Simulation summary

CsH$_{3}$Mg (R$\bar{3}$m), O$_{\mathrm{H}}$ (site 1 of 2), 3.7% O substitution
functional: r²SCAN
unit cell dimension a: 6.238 Å
c lattice constant: 22.19 Å
average of the 2 shortest interatomic distances from the doping site: 1.961 Å
change in cell volume per atom: 0.215 %

La2Ni2GeSi (P4mm), As substituting for Si, 1 in 4
functional: r²SCAN
unit cell dimension a: 4.249 Å
c lattice constant: 6.863 Å
average of the 4 shortest interatomic distances from the doping site: 2.592 Å
change in cell volume per atom: 0.507 %

Ag$_{2}$Al$_{2}$Y (Cmme)
functional: r²SCAN
unit cell dimension a: 6.014 Å
b-axis lattice constant: 6.062 Å
c lattice constant: 10.85 Å

scheelite-type calcium tungsten oxide
functional: HSE06
unit cell dimension a: 5.262 Å
c lattice constant: 11.40 Å
experiment: a = 5.242, c = 11.372 Å (scheelite, 298 K, X-ray diffraction)

Al$_{3}$PdRh$_{2}$ (P4/mmm), Hg$_{\mathrm{Al}}$ (8-fold site), 16.7% Hg substitution
functional: r²SCAN
unit cell dimension a: 2.952 Å
c lattice constant: 9.813 Å
average of the 8 shortest interatomic distances from the doping site: 2.782 Å
change in cell volume per atom: 5.020 %

BaNiO3 (P6_3mc), In(Ni), 1 of 6 replaced
functional: GGA-PBEsol
unit cell dimension a: 5.610 Å
c lattice constant: 4.955 Å
average of the 6 shortest interatomic distances from the doping site: 2.160 Å
change in cell volume per atom: 4.237 %

BiSb3Se4Te2, P substituting for Te (next to 1 Bi and 5 Sb) in a sheet, 1 in 4
functional: r²SCAN
unit cell dimension a: 4.071 Å
b-axis lattice constant: 7.228 Å
vertical height h between the lowest and highest atoms: 7.322 Å
average of the 6 shortest interatomic distances from the doping site: 3.081 Å
relative variation of the area per atom: -1.721 %

Ge$_{2}$Si$_{2}$Sn$_{3}$ (P1), As$_{\mathrm{Si}}$ (next to 3 Ge and 1 Si), 1/8 substitution
functional: r²SCAN
unit cell dimension a: 4.305 Å
b-axis lattice constant: 9.415 Å
c lattice constant: 10.33 Å
average of the 4 shortest interatomic distances from the doping site: 2.553 Å
change in cell volume per atom: 0.928 %

Hf2Ni2Si3 (P21/m), As substituting for Si (3-fold site), 1 in 12
functional: r²SCAN
unit cell dimension a: 3.826 Å
b-axis lattice constant: 6.401 Å
c lattice constant: 8.465 Å
average of the 3 shortest interatomic distances from the doping site: 2.404 Å
change in cell volume per atom: 0.747 %

Ge$_{2}$LaMgPt (I$\bar{4}$m2), Co$_{\mathrm{Pt}}$, 1/5 substitution
functional: r²SCAN
unit cell dimension a: 4.242 Å
c lattice constant: 11.03 Å
average of the 4 shortest interatomic distances from the doping site: 2.437 Å
change in cell volume per atom: -1.007 %

Co$_{3}$NiTi$_{2}$ (R$\bar{3}$m), Zr$_{\mathrm{Ti}}$, 1/8 substitution
functional: r²SCAN
remark: doubtful: the cells may be in different spin or electronic states, so their differences needn't come from the stated change
unit cell dimension a: 4.683 Å
c lattice constant: 12.01 Å
average of the 16 shortest interatomic distances from the doping site: 2.859 Å
change in cell volume per atom: 6.004 %

1T-palladium ditelluride, Re$_{\mathrm{Pd}}$, 1/9 substitution
functional: GGA-PBEsol
unit cell dimension a: 4.018 Å
c lattice constant: 5.136 Å
average of the 6 shortest interatomic distances from the doping site: 2.634 Å
change in cell volume per atom: 0.566 %